Computed values

RuCo2Si6 (No. 164) was studied in LAK (remark: doubtful: it includes the strain energy of another functional's geometry), where its energy of formation equals -0.16 eV/atom. Na4CaTe2Cl2 (No. 139) was studied in DFT-PBE, where its energy of formation equals -1.37 eV/atom. Within DFT-PBE, ordered Ba0.5Sr0.5Hf0.5Zr0.5O3 (No. 47) is found to have an energy of formation of -3.33 eV/atom. Within PBE+D3(BJ), LaAgSeTe (No. 160) is found to have an energy of formation of -1.09 eV/atom. Ca3LaSi8 (No. 115) was studied in optB88-vdW, where its energy of formation equals -0.41 eV/atom. ordered Ba0.5Sr0.5TiO3 (No. 160) was studied in DFT-PBEsol, where its energy of formation equals -3.24 eV/atom. A nanosheet of BiIn3Se3Te3 was studied in MACE-MPA-0 (machine-learned potential), where its energy of formation equals -0.38 eV/atom. Sc2GaAl3N6 (No. 8) was studied in DFT-PBEsol, where its energy of formation equals -1.35 eV/atom. Na2Al2SiSb (No. 99) was studied in revPBE (remark: doubtful: it includes the strain energy of another functional's geometry), where its energy of formation equals -0.14 eV/atom. V5B2Si T2 phase was studied in DFT-PBEsol, where its energy of formation equals -0.74 eV/atom. Within DFT-PBE, V4Ni4GaSi3 (No. 215) is found to have an energy of formation of -0.30 eV/atom. In3PSb2 (No. 119) was studied in DFT-PBE, where its energy of formation equals -0.12 eV/atom. ordered PbHg1.5Zn1.5S4 (No. 156) was studied in PET-OMAD-S (machine-learned potential), where its energy of formation equals -0.41 eV/atom. Within DFT-r2SCAN, MnRuO3 (R3c) (remark: doubtful: it includes the strain energy of another functional's geometry) is found to have an energy of formation of -1.50 eV/atom. Within DFT-r2SCAN, PdPb2 (No. 140) (remark: doubtful: it includes the strain energy of another functional's geometry) is found to have an energy of formation of -0.22 eV/atom. Within PET-OMat-S (machine-learned potential), FePt2Ni2 (No. 44) is found to have an energy of formation of -0.10 eV/atom. SrPbTiSnO6 (F-43m) was studied in MACE-MPA-0 (machine-learned potential), where its energy of formation equals -2.41 eV/atom. Within PET-MAD-S 1.6 (machine-learned potential), HfSiC2 (No. 160) is found to have an energy of formation of -0.13 eV/atom. Within SevenNet-0 (machine-learned potential), TaNbRe2 (C2/m) is found to have an energy of formation of -0.19 eV/atom. Within DFT-PBE, CdMgSSe (R3m) is found to have an energy of formation of -0.98 eV/atom. ordered Ba0.75Sr0.25 (No. 194) was studied in PBE+D3, where its energy of formation equals 0.00 eV/atom. CrFeZnAl (No. 99) was studied in SCAN (remark: doubtful: it includes the strain energy of another functional's geometry), where its energy of formation equals -0.07 eV/atom. V2Pd2AgSb4 (No. 139) was studied in DFT-PBE, where its energy of formation equals 0.10 eV/atom. Within PET-MAD-S 1.6 (machine-learned potential), Ca4AsNbS8 (No. 12) is found to have an energy of formation of -1.50 eV/atom.